{"compound": "Hf2MoAg", "space_group": "#225", "method": "LDA", "density of states within about 0.2 eV of the Fermi energy [states/eV per atom]": 0.688, "average Fermi velocity [10⁵ m/s]": 4.401, "G_VRH [GPa]": 59.33, "VRH-averaged elastic modulus E [GPa]": 159.4, "elastic modulus C11 [GPa]": 227.6, "elastic modulus C12 [GPa]": 141.3}
{"compound": "scandium disilicide (ScSi2)", "space_group": "#191", "method": "SCAN", "density of states within about 0.2 eV of the Fermi energy [states/eV per atom]": 0.602, "average Fermi velocity [10⁵ m/s]": 6.392}